Computed values

- Ga$_3$La$_3$Ni [C2/m]: r2SCAN (remark: elastically unstable) C$_{44}$ 19.3 GPa, C$_{55}$ 13.3 GPa, C$_{66}$ 6.6 GPa, C$_{15}$ 3.4 GPa, C$_{25}$ 9.7 GPa, C$_{35}$ 1.9 GPa
- Ir$_2$Sr$_2$Zn [Immm]: r2SCAN C$_{44}$ 27.4 GPa, C$_{55}$ 30.0 GPa, C$_{66}$ 46.1 GPa
- AlBa$_2$InO$_5$ [Imma]: r2SCAN C$_{44}$ 53.4 GPa, C$_{55}$ 63.6 GPa, C$_{66}$ 59.4 GPa
- BaO$_2$Se$_2$SrZn$_2$ [P3m1]: r2SCAN C$_{11}$ 102 GPa, C$_{12}$ 49.0 GPa, C$_{13}$ 36.7 GPa, C$_{33}$ 83.8 GPa, C$_{44}$ 28.3 GPa, C$_{14}$ -2.8 GPa
- Fe$_3$Pt [Pm$\bar{3}$n]: r2SCAN C$_{11}$ 390 GPa, C$_{12}$ 93.8 GPa, C$_{44}$ 62.7 GPa
- LaAuIn2 [I4/mmm]: r2SCAN C$_{11}$ 92.1 GPa, C$_{12}$ 46.3 GPa, C$_{13}$ 49.4 GPa, C$_{33}$ 89.9 GPa, C$_{44}$ 22.1 GPa, C$_{66}$ 24.8 GPa
- F$_3$O$_3$V$_2$ [P1]: r2SCAN+U C$_{24}$ -14.8 GPa, C$_{25}$ 0.2 GPa, C$_{26}$ 1.4 GPa, C$_{34}$ 7.2 GPa, C$_{35}$ -4.0 GPa, C$_{36}$ -5.6 GPa
- EuGeSc [I4/mmm]: r2SCAN C$_{11}$ 97.2 GPa, C$_{12}$ 33.6 GPa, C$_{13}$ 22.8 GPa, C$_{33}$ 108 GPa, C$_{44}$ 31.0 GPa, C$_{66}$ 58.3 GPa
- As$_2$LaRh$_2$ [P4/nmm]: r2SCAN C$_{11}$ 206 GPa, C$_{12}$ 88.8 GPa, C$_{13}$ 119 GPa, C$_{33}$ 214 GPa, C$_{44}$ 66.8 GPa, C$_{66}$ 35.1 GPa
- C4H12O14P2Zn [P-1]: r2SCAN+rVV10 C$_{44}$ 17.2 GPa, C$_{55}$ 26.5 GPa, C$_{66}$ 23.6 GPa, C$_{14}$ 2.9 GPa, C$_{15}$ -6.0 GPa, C$_{16}$ 2.9 GPa
- AsLaNRu [P4/nmm]: r2SCAN C$_{11}$ 235 GPa, C$_{12}$ 98.5 GPa, C$_{13}$ 106 GPa, C$_{33}$ 313 GPa, C$_{44}$ 75.4 GPa, C$_{66}$ 89.7 GPa
- Ge$_3$La$_2$Li$_2$ [Cmcm]: r2SCAN C$_{11}$ 124 GPa, C$_{12}$ 30.9 GPa, C$_{13}$ 43.9 GPa, C$_{22}$ 138 GPa, C$_{23}$ 25.3 GPa, C$_{33}$ 102 GPa
- La4Bi2SbAs [P2/m]: r2SCAN+rVV10 C$_{44}$ 48.6 GPa, C$_{55}$ 48.6 GPa, C$_{66}$ 35.1 GPa, C$_{15}$ -18.3 GPa, C$_{25}$ 18.4 GPa, C$_{35}$ 0.2 GPa
- Sr2InTiS5 [Cmc21]: r2SCAN C$_{44}$ 29.4 GPa, C$_{55}$ 29.5 GPa, C$_{66}$ 30.5 GPa
- Ca$_2$ClFeO$_3$ [P4/nmm]: r2SCAN+U C$_{11}$ 166 GPa, C$_{12}$ 89.9 GPa, C$_{13}$ 39.6 GPa, C$_{33}$ 62.5 GPa, C$_{44}$ 46.3 GPa, C$_{66}$ 76.8 GPa
- C$_6$H$_5$BKN$_3$ [P$\bar{1}$]: r2SCAN+rVV10 C$_{44}$ 3.7 GPa, C$_{55}$ 2.1 GPa, C$_{66}$ 4.0 GPa, C$_{14}$ 0.1 GPa, C$_{15}$ -0.8 GPa, C$_{16}$ 0.9 GPa
- GeNi$_2$Si [Pmn2$_1$]: r2SCAN C$_{11}$ 208 GPa, C$_{12}$ 164 GPa, C$_{13}$ 133 GPa, C$_{22}$ 252 GPa, C$_{23}$ 105 GPa, C$_{33}$ 224 GPa
- HfNbSe$_4$ [C2/m]: r2SCAN+rVV10 C$_{46}$ -12.3 GPa
- In$_2$La$_6$Y [C2/m]: r2SCAN C$_{11}$ 48.8 GPa, C$_{12}$ 23.0 GPa, C$_{13}$ 23.3 GPa, C$_{22}$ 52.4 GPa, C$_{23}$ 30.6 GPa, C$_{33}$ 54.4 GPa
- Hf$_6$NiSb$_2$ [P$\bar{6}$2m]: r2SCAN C$_{11}$ 237 GPa, C$_{12}$ 91.9 GPa, C$_{13}$ 86.6 GPa, C$_{33}$ 199 GPa, C$_{44}$ 92.5 GPa
- OSe$_4$Sr$_5$ [I4]: r2SCAN+rVV10 C$_{16}$ -7.5 GPa
- B$_6$Ba$_3$O$_{16}$Si$_2$ [P$\bar{1}$]: r2SCAN C$_{11}$ 216 GPa, C$_{12}$ 46.8 GPa, C$_{13}$ 47.6 GPa, C$_{22}$ 123 GPa, C$_{23}$ 49.9 GPa, C$_{33}$ 173 GPa
- C$_{26}$H$_{24}$N$_2$NiO$_2$S$_4$ [P$\bar{1}$]: r2SCAN+rVV10 C$_{45}$ 1.0 GPa, C$_{46}$ 0.7 GPa, C$_{56}$ -2.2 GPa
- alpha-GaO(OH) [Pnma]: r2SCAN C$_{11}$ 261 GPa, C$_{12}$ 110 GPa, C$_{13}$ 81.2 GPa, C$_{22}$ 327 GPa, C$_{23}$ 57.8 GPa, C$_{33}$ 208 GPa
- BaH$_4$MgNi [P2$_1$3]: r2SCAN C$_{11}$ 87.4 GPa, C$_{12}$ 31.7 GPa, C$_{44}$ 31.8 GPa
- Mg$_2$P$_2$Se$_6$ [R$\bar{3}$]: r2SCAN+rVV10 C$_{11}$ 96.0 GPa, C$_{12}$ 24.6 GPa, C$_{13}$ 7.1 GPa, C$_{33}$ 29.2 GPa, C$_{44}$ 8.5 GPa, C$_{14}$ -0.3 GPa
- Mg$_2$Mn$_3$O$_8$ [P6$_3$mc]: r2SCAN+U C$_{11}$ 325 GPa, C$_{12}$ 120 GPa, C$_{13}$ 95.7 GPa, C$_{33}$ 196 GPa, C$_{44}$ 53.6 GPa
- CoInY$_2$ [P4/mmm]: r2SCAN C$_{11}$ 116 GPa, C$_{12}$ 33.2 GPa, C$_{13}$ 52.2 GPa, C$_{33}$ 105 GPa, C$_{44}$ 52.7 GPa, C$_{66}$ 47.6 GPa
- CdMgTe$_2$ [Pm]: r2SCAN+rVV10 C$_{46}$ -2.4 GPa
- F$_3$Ge$_3$O$_4$P [P1]: r2SCAN C$_{45}$ 5.4 GPa, C$_{46}$ 2.9 GPa, C$_{56}$ 1.0 GPa
- BiPd$_2$Sc [Fm$\bar{3}$m]: r2SCAN (remark: elastically unstable) C$_{11}$ 101 GPa, C$_{12}$ 125 GPa, C$_{44}$ 37.5 GPa
- FeLi$_4$N$_2$ [P$\bar{1}$]: r2SCAN C$_{11}$ 71.1 GPa, C$_{12}$ 44.8 GPa, C$_{13}$ 22.8 GPa, C$_{22}$ 91.4 GPa, C$_{23}$ 33.5 GPa, C$_{33}$ 105 GPa